Simulation summary

RPBE on r²SCAN geometries gives diffusion of interstitial vanadium in tungsten silicide (WSi₂) (space group I4/mmm, No. 139) (remark: not checked against measurements) a migration barrier within the (001) plane of 0.94 eV and a migration barrier in all three dimensions of 1.95 eV.
ωB97M-V/SMD//B3LYP-D4 with 12 explicit outer waters gives [La(H₃SiO₄)₂(H₂O)₆]+ in aqueous media (square antiprismatic, singlet, ligand bound by 2 O, protonated at O ×6; ligand, in any protonation state: silicate) a net IAO charge on the outer-sphere waters of 0.23 e.
r²SCAN+rVV10 gives polar orthorhombic (Pca21) Hf0.5Zr0.5O2 with Sc on 12.5% of the cation sites and W on 6.25% of the cation sites (stress-free, one quasi-random Hf13Zr13Sc4W2O64 cell, uniform polarization reversal through the tetragonal structure) (remark: the tetragonal structure is distorted) a VTS per cation of 33.74 Å^3 and a calculated electronic band gap (at the transition state) of 2.98 eV.
HSE06 on r²SCAN geometries predicts that an O atom (bonded to 1 In and 2 Zn at 1.90 to 2.08 Å) in amorphous InGaZnO_x (In/Ga/Zn molar ratio 2/1/3) (defect-free, quenched sample 6) (remark: such values missed their lab check; a learned potential made the glass; the sign means little, as η is near 1) has a C_Q (e²qQ/h) of ¹⁷O of 3.33 MHz.
ωB97M-V/SMD//B3LYP-D4 predicts that the intermediate in the aqueous cleavage of the Si-H bond of Si(CH3)3-H (a cluster model of hydrogen-rich SiC or SiCO) by water (3 further explicit waters, in pure water, direct path with no adduct; at this point: with the bond broken and a new group on the center) has an IAO net charge q(Si) of the central atom of 1.58 e, a charge of the departing H atom in the intrinsic atomic orbital basis of -0.79 e and a Wiberg index of the Si–O bond just formed of 0.57.
PBEsol on HSE06 geometries predicts that the (Ti_{Ga} + Si_{Ga}) complex in monoclinic gallium sesquioxide (charge +1, spin 1/2, on the Ga site with 4 O at a mean 1.84 Å and the Ga site with 6 O at a mean 2.00 Å, about Cs symmetry, nucleus: Ga with 4 O at 1.82 to 1.86 Å, 3.3 Å from the atom with the most spin, mean of 2 alike) (remark: rough, as it's sensitive to the k-mesh; the isotropic part lacks core polarization) has an isotropic hf interaction constant a of ⁶⁹Ga of 20.6 MHz and an axial hyperfine coupling constant b of ⁶⁹Ga (with A∥ = a + 2b) of 0.96 MHz.
r2SCAN meta-GGA gives Be on W's site in WN (space group Pm-3m) (remark: not checked against measurements) a defect formation energy of dissolved Be, chemical potentials fixed by bulk Be and bulk W of 2.03 eV.
DD-PBE0 on HSE06 geometries predicts that the (Ti_{Hf} + P_{Si}) complex in hafnon (hafnium(IV) silicate) (charge -3, spin 1, about C1 symmetry, nucleus: P with 3 O at 1.56 to 1.60 Å and 1 Si at 2.33 Å, part of the defect, 2.88 Å from the atom with the most spin) (remark: the isotropic part lacks core polarization) has a ³¹P Fermi contact hyperfine constant of 0.28 MHz and a dipolar ³¹P hyperfine coupling T (A∥ = A_iso + 2T) of 1.50 MHz.